{"formula": "an O vacancy near the interface of amorphous HfO2 on amorphous InGaZn4O7", "case": "0.2 Å into the amorphous HfO2 from interface 1, at a site bonded to 2 Hf + 1 Zn", "xc": "HSE", "remark": "one site in one model; one charge is only metastable; the defect moves or rebonds away from this site; includes a wider rearrangement of the stack; not converged with the cell's size; a lower structure may be missing; this method missed its lab check; includes rebonding", "vertical level above valence band of amorphous InGaZn4O7 (charge +1 to +2) [eV]": 2.14, "mass-weighted displacement ΔQ between the charge states (+2/+1) [amu^½ Å]": 22.4}